First-principles data

r2SCAN run on Ca2Zn3Ga5 [Ibam] finished: density of states at the Fermi level = 0.27 per eV per atom
r2SCAN run on Cs2Pd3(P2O7)2 [Cmc2_1] finished: oxygen 2p occupation number per atom = 5.0, occupied O 2p band center relative to the valence band maximum = -4.23 eV
r2SCAN+U run on CaFeTi2O6 [P42/nmc] finished: bulk modulus = 208 GPa
HSE06 run on C14H20N2NaO2P [Cc] finished: calculated smallest valence-to-conduction band separation at the same k-point = 3.85 eV, calculated band gap with SOC = 3.85 eV
r2SCAN+U run on Cu3MgFe4O12 [Im-3] finished: average volume per atom = 9.8 Å3/atom
r2SCAN run on La3RhPd2In2Sn [Amm2] finished: formation enthalpy = -0.90 eV/atom
r2SCAN run on CsCdPdF6 [Imma] finished: DOS effective mass md* of the conduction band = 4.1 m_e, 300 K effective density of conduction-band states NC = 2.1e+20 cm⁻³, energy difference from the first conduction band to the next with the same spin = 0.25 eV, effective hole mass = 0.60 m_e, DOS effective mass m*_DOS (holes) = 2.2 m_e, effective valence band density of states (300 K) = 7.9e+19 cm⁻³
r2SCAN+rVV10 run on HgGeF5 [P-1] finished: distance to the convex hull = 0.0 meV per atom, crystal binding energy relative to isolated atoms = 3.62 eV/atom, volumetric mass density = 6.02 g/cm^3, ΔEf with SOC = -2.287 eV/atom
r2SCAN + SOC run on Na3Ag5Br8 [R-3m] finished: r2SCAN gap with SOC = 1.75 eV
r2SCAN+U shifted to the HSE06 gap run on LiCuMnO4 [Imma] finished: static index of refraction (electronic only) = 2.47, ion-clamped dielectric constant = 6.12, index of refraction at 589 nm = 2.77, birefringence Δn at long wavelengths = 0.036, birefringence (λ = 589 nm) = 0.037, direct absorption edge (α = 1 μm⁻¹) = 2.34 eV
r2SCAN+rVV10 run on Sr2InTeSe5 [Cmc2_1] finished: Sr 4d PDOS at EF (states/eV/Sr atom) = 0.014, In 5s PDOS at EF (states/eV/In atom) = 0.003, In 5p PDOS at EF (states/eV/In atom) = 0.006, Te 5s PDOS at EF (states/eV/Te atom) = 0.007, Te 5p PDOS at EF (states/eV/Te atom) = 0.22, Se 4p PDOS at EF (states/eV/Se atom) = 0.039
r2SCAN run on Li2ScPuS4 [P2/m] finished: DOS effective mass md* of the conduction band = 6.4 m_e, 300 K effective density of conduction-band states NC = 4.1e+20 cm⁻³, energy difference from the first conduction band to the next with the same spin = 0.01 eV, spin splitting between the conduction band edges = 0.26 eV, effective hole mass = 0.78 m_e, DOS effective mass m*_DOS (holes) = 1.5 m_e
r2SCAN run on Sc3Rh2In4 [P-6] finished: density of states at the Fermi level = 0.45 per eV per atom
r2SCAN run on Hf2Ni [C2/m] finished: hafnium 5d occupation number per atom = 3.1, centroid of the occupied Hf 5d PDOS (EF = 0) = -1.94 eV, nickel 3d occupation number per atom = 8.8, centroid of the occupied Ni 3d PDOS (EF = 0) = -2.50 eV
r2SCAN+U run on Ti3O5 [Cmc21] finished: bulk modulus = 179 GPa
r2SCAN run on FePt2Cu [I4/mmm] finished: average partial charge on iron by Bader partitioning = 0.94 e, average partial charge on platinum by Bader partitioning = -0.63 e, average partial charge on copper by Bader partitioning = 0.31 e